Cu (copper) (No. 225), Cu-site Hf at the energy barrier top for 1/6[11-2] shear on (111) by RPBE on r2SCAN geometries (remark: not checked against measurements) -> segregation energy (on the site nearest the fault plane, negative if bound) -0.100 eV
Br_Ti defect at a depth of 4.2 Å in Si-terminated C49-TiSi2(021), axes a < c < b, Br relaxes off the site by RPBE on rescaled rev-vdW-DF2 geometries (remark: the same calculation in rev-vdW-DF2 missed its lab check on pure metals; the real surface would probably be partly covered by its own adatoms; reference state: metastable, as a structure with a displaced host atom lies over 1 eV lower) -> segregation energy (from the like site 4.5 Å deep, negative if this site is favored) 0.13 eV